Computed values

Compound & Space group & Case & Functional & Remark & Calculated band gap [eV] & experiment \\
\hline
Al1 Cu1 (010) surface & P2$_1$/m, no. 11 & t$_{film}$ = 10.0 Å & r²SCAN & - & 0.0 & bulk Al1 Cu1 (body-centered orthorhombic): band gap = 0 eV (metallic, no gap) \\
Ga3Al2N2As3 & R3m & (11-20) surface, 5.5 Å film & HSE & - & 1.2 & - \\
beta-molybdenum monoboride & - & - & r²SCAN & - & 0.0 & band gap = 0 eV (β, metallic, no gap) \\
Al1 O3 V1 & P2$_1$/m, no. 11 & - & HSE & not the ground state & 3.0 & - \\
PdTl2Br2Cl4 & I4/mmm & (100) surface, 6.9 Å film & r²SCAN & - & 1.2 & - \\
BaIr2In5 & Immm & (100) surface, 10.9 Å film & r2SCAN+SOC & - & 0.0 & - \\
Ag3 Cu4 & Cm, no. 8 & - & GGA-PBEsol & - & 0.0 & - \\
S6 Sn2 Ti1 & R$\bar{3}$, no. 148 & two-dimensional crystal, 2L & HSE06+D3 & doubtful: the cells may differ in a second way, such as a distortion that only some of them made, so their differences needn't come from the stated change & 1.4 & - \\
AlInGe2O7 & Imma & - & TM & - & 1.9 & - \\
Cd1 Mg2 O4 Zn1 & Cm, no. 8 & - & HSE & - & 2.8 & - \\
Ru4FeGa5 & P4/mmm & (110) surface, 8.4 Å film & HSE & - & 0.0 & - \\
WNiSi & Pnma & - & HISS & - & 0.0 & - \\
Al1 N6 Sc5 (010) surface & Cmmm, no. 65 & t$_{film}$ = 13.2 Å & HSE & - & 1.2 & - \\
forsterite (dimagnesium silicate) & - & - & OFR2 & - & 5.0 & band gap = 8.8 eV (forsterite, 298 K, approximate value) \\
Au1 Cu1 In1 Y1 & - & (110)-oriented film, ≈10 Å thick, Au → Pt substitution at the outermost Au sites & HSE & - & 0.0 & - \\
Cd1 Pb4 S2 Te3 & Cm, no. 8 & - & HSE & - & 0.9 & - \\
Au6 Ba2 In3 Tl3 & Pm, no. 6 & - & GGA-PBEsol & - & 0.0 & - \\
YScIrZn & F-43m & (110) surface, 7.1 Å film & HSE & - & 0.0 & - \\
As2 Ir1 Sc6 (10$\bar{1}$0) surface & P$\bar{6}$2m, no. 189 & t$_{film}$ = 12.6 Å & HSE12s & - & 0.0 & - \\
YSi2 & - & (10-11) film, about 8 Å thick, with Ge for the outermost Si & HSE & - & 0.0 & - \\
InGa2Te3 & C2/m & sheet, 2 layers & HSE06+D3 & - & 1.9 & - \\
O2 Sc1 Sn1 (11$\bar{2}$0) surface & R$\bar{3}$m, no. 166 & t$_{film}$ = 8.0 Å & r²SCAN & - & 0.0 & - \\
CaTi2Ir2 & I4/mmm & (100) surface, 4.2 Å film & GGA-PBEsol & - & 0.0 & - \\
Hf1 Sc1 Zr2 & Pnma, no. 62 & - & HSE & - & 0.0 & - \\
Bi1 In3 S6 & P2$_1$/m, no. 11 & - & HISS+SOC & - & 2.3 & - \\
Pb1 Te4 Zn2 & Fmm2, no. 42 & - & LDA & - & 0.0 & - \\
Ce2In & P63/mmc & (11-20) surface, 10.7 Å film & GGA-PBEsol & - & 0.0 & - \\
Ag5 Ba3 (110) surface & Cmcm, no. 63 & t$_{film}$ = 8.9 Å & HSE & - & 0.0 & - \\
As1 Rh1 V1 & - & (100)-oriented film, thickness: approx. 12 Å & PBEsol+DMFT & - & 0.0 & - \\
lead monoselenide (PbSe) & P6$_3$/mmc, no. 194 & (11$\bar{2}$0) face, t$_{film}$ = 4.2 Å & HSE & - & 1.8 & bulk PbSe (phase not stated): band gap = 0.26 eV (298 K, direct, at L, optical absorption) \\
Hf2 Si2 Ti1 & P4/mbm, no. 127 & - & HSEsol & - & 0.0 & - \\
L11 AuCu (11$\bar{2}$0) surface & - & t$_{film}$ = 12.7 Å & BLYP & - & 0.0 & - \\